With LAK on r2SCAN geometries, we obtain for a Ga atom (bonded to 4 O; 3.88 Å from the defect) at interstitial H (charge +1; as a hydroxyl; nearest metals Zn at 2.4 Å, In at 2.6 Å, In at 2.7 Å, Zn at 2.9 Å and Zn at 3.0 Å) in InGaZnO4 (amorphous, quench rate = 3 K/ps) (remark: such values missed their lab check; a learned potential made the glass) a quadrupole coupling C_Q of ⁷¹Ga of 10.0 MHz.

With r²SCAN, we obtain for a Ga atom (with a share of the trapped electrons; neighbours O at 1.87, 1.88 and 1.95 Å; nearest metal Ga at 2.44 Å; 1.71 Å from the defect) at an O vacancy holding one H (charge -1; as H on metal; the missing O was bonded to 3 Ga; nearest metals Ga at 1.5 Å, Ga at 1.7 Å, Ga at 2.2 Å, Ga at 2.9 Å and Ga at 3.4 Å) in am-Ga2O3 (remark: such values missed their lab check; a learned potential made the glass; metals trap two of the electrons, and in HSE06 such forms are almost never as stable as charge +1; includes a lasting rearrangement of the glass; the sign means little, as η is near 1) a quadrupole coupling C_Q of ⁷¹Ga of 22.8 MHz and a field-gradient asymmetry η of 0.83.